Q: What does rev-vdW-DF2//r2SCAN+rVV10 give for the reaction O-H* + Nb(OEt)5 → O-Nb(OEt)4* + EtOH (first ligand exchange) on α-cristobalite SiO2(101) with 4.9 single silanols per nm² (1.63 nm² cell) (remark: r2SCAN+rVV10 missed its lab check on barriers)?
A: The activation energy from the adsorbed state is 0.02 eV, the relative energy of the TS (separated reactants = 0) is -1.43 eV, the reverse energy barrier from the product state before desorption is 0.33 eV and the overall activation energy (maximum energy increase from any state to any later state, including desorption) is 0.96 eV.